Task: estimate the r²SCAN result for BaSrHfZrO6 [P21].
Answer: root-mean-square displacement of Ba along one axis at 298 K 0.079 Å, root-mean-square displacement of Sr along one axis at 298 K 0.101 Å, root-mean-square displacement of Hf along one axis at 298 K 0.055 Å, root-mean-square displacement of Zr along one axis at 298 K 0.057 Å and root-mean-square displacement of O along one axis at 298 K 0.099 Å

Task: estimate the r²SCAN result for Hf$_{2}$ZrNi$_{4}$Sb$_{4}$ [I$\bar{4}$2m].
Answer: root-mean-square displacement of Hf along one axis at 298 K 0.062 Å, root-mean-square displacement of Zr along one axis at 298 K 0.063 Å, root-mean-square displacement of Ni along one axis at 298 K 0.070 Å and root-mean-square displacement of Sb along one axis at 298 K 0.068 Å

Q: What does r²SCAN give for CaRh$_{2}$B$_{2}$ [Fddd]?
A: The root-mean-square displacement of Ca along one axis at 298 K is 0.098 Å, the root-mean-square displacement of Rh along one axis at 298 K is 0.065 Å and the root-mean-square displacement of B along one axis at 298 K is 0.085 Å.

Q: What does r2SCAN+rVV10 give for Ba$_{2}$SrCaSb$_{2}$O [Immm]?
A: The root-mean-square displacement of Ba along one axis at 298 K is 0.106 Å, the root-mean-square displacement of Sr along one axis at 298 K is 0.093 Å, the root-mean-square displacement of Ca along one axis at 298 K is 0.105 Å, the root-mean-square displacement of Sb along one axis at 298 K is 0.096 Å and the root-mean-square displacement of O along one axis at 298 K is 0.115 Å.